Calculations on a N dopant on an O site complexed with an Y dopant on a Ti site (N_O–Y_Ti) in anatase titanium dioxide (ground-state structure at each charge state q) with DFT-HSE06 (remark: an unsure charge correction; the supercell may bias an open shell's anisotropy; not checked against measurements) yield a ΔE^f (q = +1, E_F = E_v, hydrostatic, ΔV/V_0 = +1.5%) of -406 meV, a change in defect formation energy at +2% biaxial strain in the (001) plane for charge state +1, with the Fermi level at the VBM of -323 meV and a ΔE_form (+1% strain, uniaxial stress ∥ [100], q = +1, E_F at VBM, most stable orientation) of -85 meV. Calculations on a B-on-N antisite complexed with a B-on-N antisite (B_N–B_N) in h-boron nitride (at the measured lattice, charge +1, spin 1/2, about Cs symmetry, nucleus: N with 3 B at 1.33 to 1.44 Å, 2.73 Å from the atom with the most spin) with DFT-HSE06 yield a site-projected net spin of p character (PAW sphere) of 0.066 electrons.